Computed values

Cl₈InSn₂Ti (#2) by r²SCAN+U+rVV10 → convex hull distance ΔE_hull 74 meV per atom, density 3.34 g/cm^3, formation energy with SOC -1.298 eV atom⁻¹
AcSeI (P4/nmm) by r²SCAN+rVV10 → convex hull distance ΔE_hull 57 meV per atom, cohesive energy E_c 4.75 eV atom⁻¹, density 6.40 g/cm^3, formation energy with SOC -2.072 eV atom⁻¹
HfZrNi2Cu2In2 (P-4m2) by DFT (r2SCAN) → reflectance at 450 nm 42 %, reflectance at 550 nm 40 %, reflectance at 633 nm 46 %, reflectance at 650 nm 48 %
Na2SrPuO4 (P2/m) by DFT (r2SCAN) → convex hull distance ΔE_hull 30 meV per atom, cohesive energy E_c 4.98 eV atom⁻¹, density 6.12 g/cm^3, formation energy with SOC -2.676 eV atom⁻¹
La₂O₆VZn (#14) by r²SCAN+U → C44 81.0 GPa, C55 77.7 GPa, C66 58.2 GPa, C15 -9.0 GPa, C25 0.5 GPa, C35 -2.0 GPa
Ba₂O₆TbW (#12) by r²SCAN+U → net magnetic moment excluding 4f moments 0.00 μB per formula unit
MnRaS₂ (#63) by r²SCAN+rVV10 → absolute value of the spin moment μ_S at the Mn site (SOC included) 3.99 μ_B
BaCoS2 (P-1) by DFT (r2SCAN) → ⟨V_Bader⟩(Ba) 26.0 Å3, ⟨V_Bader⟩(Co) 11.6 Å3, ⟨V_Bader⟩(S) 27.4 Å3
AcO₇Ta₂Tl (#123) by r²SCAN shifted to the HSE06 gap → ordinary refractive index at 589 nm 2.08, RI at 589 nm (along c) 2.14
C6H4BrCu2N5 (Cc) by DFT (r2SCAN) → r2SCAN band gap without spin-orbit coupling 1.34 eV
SrAg2NiF6 (P21/c) by r²SCAN+U → hole effective mass along the b axis 7.5 mₑ, hole mass 9° off the a-axis 12 mₑ
Pd5GaSe (P4/mmm) by DFT (r2SCAN) → heat of formation -0.39 eV atom⁻¹
argyrodite-type Ag₈S₆Si (#33) by DFT (r2SCAN) → C11 73.7 GPa, C12 41.7 GPa, C13 43.7 GPa, C22 59.7 GPa, C23 43.3 GPa, C33 62.6 GPa
RbRhSe₂ (#166) by DFT (r2SCAN) → average volume per atom 24.1 Å3/atom
NiPrSb₂ (#129), 121Sb Mössbauer spectrum by DFT (r2SCAN) → average isomer shift relative to InSb 0.22 mm/s
Mo₄S₁₀Ta (#1) by r²SCAN+rVV10 → Bader partial charge averaged over Ta sites 1.87 e, Bader partial charge averaged over Mo sites 1.31 e, Bader partial charge averaged over S sites -0.71 e
UMoO6 (P21/c) by DFT (r2SCAN) → U-site V_zz 88.5 ×10²¹ V/m², uranium electric field gradient (EFG) asymmetry parameter 0.25, Mo-site V_zz 5.65 ×10²¹ V/m², molybdenum electric field gradient (EFG) asymmetry parameter 0.13, modulus of the molybdenum nuclear quadrupole coupling e²Qq/h 3.01 MHz, highest NQR transition frequency for Mo 0.899 MHz
C₁₄H₁₀Cl₂N₄ (#15) by r²SCAN+rVV10 → C 2p PDOS per atom integrated over occupied states 2.7, carbon 2p band centre (filled states only, valence band top at zero) -5.61 eV, H 1s PDOS per atom integrated over occupied states 0.6, hydrogen 1s band centre (filled states only, valence band top at zero) -6.76 eV, N 2p PDOS per atom integrated over occupied states 3.4, nitrogen 2p band centre (filled states only, valence band top at zero) -5.20 eV
MgPtSi (#62) by DFT (r2SCAN) (remark: metallic, and in good metals electrons carry most of the heat) → K/G 3.05, speed of sound (longitudinal) 4.71 km/s, speed of sound (transverse waves) 2.25 km/s, mean sound velocity v_m 2.53 km/s, T_D 299 K, amorphous limit of the lattice thermal conductivity 0.81 W/(m·K)
Mg₃Rh₃Sb (#166) by DFT (r2SCAN) → real part of the relative permittivity at 633 nm -2.0, Im(ε) at 633 nm 22
MgMo₃S₄ (#2) by r²SCAN shifted to the HSE06 gap → principal refractive index at 589 nm (41° from b) 4.13, index of refraction at 589 nm for light polarized 40° from the c-axis 4.32, principal refractive index at 589 nm (47° from a) 4.74
AuLa₂Si₂ (#12) by DFT (r2SCAN) → lanthanum 5d density of states at the Fermi energy per eV per lanthanum atom 0.75, lanthanum 4f density of states at the Fermi energy per eV per lanthanum atom 0.065, gold 5d density of states at the Fermi energy per eV per gold atom 0.077, silicon 3p density of states at the Fermi energy per eV per silicon atom 0.17
Bi₂CaMn₂ (#11) by DFT (r2SCAN) → Bader partial charge averaged over Ca sites 1.40 e, Bader partial charge averaged over Mn sites 0.61 e, Bader partial charge averaged over Bi sites -1.31 e
AsCdCsO₄ (#148) by DFT (r2SCAN) → minimum As–O interatomic distance 1.67 Å, minimum Cd–O interatomic distance 2.28 Å, minimum Cs–O interatomic distance 3.07 Å